[r²SCAN+rVV10] Ag3IrBr2Cl6 (C2/m): net spin moment (with spin-orbit coupling) = 0.00 μB per formula unit
[r²SCAN+U] cobalt indium tin oxide (Co2InSnO6) (No. 146): net spin moment (with spin-orbit coupling) = 3.00 μB per formula unit
[DFT-r2SCAN] cesium plutonium oxide (Cs4Pu3O10) (No. 38): net spin moment (with spin-orbit coupling) = 7.64 μB per formula unit
[DFT-r2SCAN] calcium bismuth uranium oxide (CaBiUO2) (No. 107): net spin moment (with spin-orbit coupling) = 1.77 μB per formula unit